Calculated properties

MoAl3 (I4/mmm), +0.8% uniaxial strain along [110] by DFT (PBE) => electronic DOS in a window of about ±0.2 eV centered on the Fermi energy 0.802 states/eV per atom, Fermi-surface average of vF 2.914 10⁵ m/s, strain energy 0.846 meV atom⁻¹, uniaxial stress (tension positive) 2.109 GPa
orthorhombic CrW2NbC4 (#25) by SCAN => electronic DOS in a window of about ±0.2 eV centered on the Fermi energy 0.354 states/eV per atom